Calculated properties

Crystal; Symmetry; Theory; Excess enthalpy over a mechanical mixture of P21/m KCdFCl2 and P21/m KCdFBr2 [meV/atom]
K2Cd2F2BrCl3; Pm, monoclinic; DFT (r2SCAN); 3.429